Calculated properties

1. B1-phase GaN with Mg occupying 33.3% and Ta occupying 16.7% of cation sites, 0 GPa, Ga₂₄Mg₁₆Ta₈N₄₈ quasirandom supercell, single configuration: DFT (LDA) (remark: not checked against measurements) lattice parameter a 4.266 Å
2. wurtzite AlN with Er on 16.7% of the cation sites, stress-free, one quasi-random Al40Er8N48 cell: DFT-r2SCAN (remark: not checked against measurements) lattice parameter a 3.222 Å, c-axis lattice parameter 5.077 Å
3. layered hexagonal (held flat) Al0.75Sc0.25N with Ga on 25% of the cation sites, stress-free, one quasi-random Al24Sc12Ga12N48 cell: r²SCAN+rVV10 lattice parameter a 3.402 Å, c-axis lattice parameter 4.351 Å
4. the 180° domain wall on (21-30) in wurtzite Zn0.667Mg0.333O, an IDB* with a kink every 2½ cells, whose step moves those kinks, one random arrangement of 216 sites: r²SCAN+rVV10 single-domain lattice constant a 3.239 Å, c-axis lattice constant of the single-domain state 5.157 Å
5. 4H-SiC, polytype 4H: DFT-PBEsol lattice parameter a 3.079 Å, c-axis lattice parameter 10.080 Å [observed: a = 3.07 Å (4H)]
6. CaZnGe (No. 194): DFT-r2SCAN lattice parameter a 4.256 Å, c-axis lattice parameter 8.271 Å
7. zinc blende AlN co-doped with 12.5% Ca and 12.5% Hf on the cation sites, 0 GPa, Al₃₆Ca₆Hf₆N₄₈ quasirandom supercell, single configuration: DFT (LDA) (remark: not checked against measurements) lattice parameter a 4.508 Å
8. polar orthorhombic (Pca21) HfO₂ with Zn on 9.38% of the cation sites and compensating vacancies on 4.69% of the O sites, 0 GPa, Hf₂₉Zn₃O₆₁ quasirandom supercell, single configuration: DFT-r2SCAN (remark: not checked against measurements) lattice parameter a 5.204 Å, b-axis lattice constant 5.030 Å, c-axis lattice parameter 5.065 Å